First-principles data

When a surface Ta atom (bonded to 5 N, and to N of the adsorbate; 0.6 Å below the adsorbate-free surface's top heavy atom; one of 2 alike) beside intact adsorbed SiH(NMe2)3 on distorted cubic TaN(100) without adsorbates (surface coverage 0.65 nm⁻²) is calculated with RPBE ΔSCF on r2SCAN+rVV10 geometries (remark: its lab check passed, but had no case like this; the thin slab distorts; the surface is metastable, as it has a lower form; the slab is probably too thin, so it may be 0.4 eV off), the Ta 4f7/2 binding energy shift relative to the substrate peak is -0.26 eV.